Calculated properties

LiN9Na2 (C2/m) by HISS (remark: doubtful: it includes the strain energy of another functional's geometry) -> excess enthalpy over a mechanical mixture of R-3m NaN3 and R-3m LiN3 8.995 meV per atom